Simulation summary

At the GGA-PBEsol level, Ni1 Sn2 (Fm-3m) shows a formation energy of -0.2 eV per atom.

According to DFT-LDA, Be1 Hg1 Te3 Zn1 (P3m1) has a formation energy of -0.2 eV per atom.

According to DFT-LDA, Ge1 Mo2 (I4/mmm) has a formation energy of 0.0 eV per atom.

At the GGA-PBEsol level, Mg2 Ti3 (R-3m) shows a formation energy of 0.3 eV per atom.